ZrNb₂Rh₅ intermetallic (Pbam) was studied in r2SCAN, where its absorption cross section per unit volume of a small sphere in water from 400 to 700 nm equals 8.4 μm²/μm³ and its absorption cross section per unit volume of a small sphere in water from 700 to 1350 nm equals 3.2 μm²/μm³.
Within r2SCAN, Mg2SnN (P63/mmc) is found to have an absorption cross section per unit volume of a small sphere in water from 400 to 700 nm of 19 μm²/μm³ and an absorption cross section per unit volume of a small sphere in water from 700 to 1350 nm of 2.8 μm²/μm³.
Within r2SCAN, YRhGe₂ (yttrium rhodium germanide) (R-3m) is found to have an absorption cross section per unit volume of a small sphere in water from 400 to 700 nm of 18 μm²/μm³ and an absorption cross section per unit volume of a small sphere in water from 700 to 1350 nm of 7.0 μm²/μm³.
Within r2SCAN, LaMgPt₂Zn₂ intermetallic (P-3m1) is found to have an absorption cross section per unit volume of a small sphere in water from 400 to 700 nm of 20 μm²/μm³ and an absorption cross section per unit volume of a small sphere in water from 700 to 1350 nm of 4.9 μm²/μm³.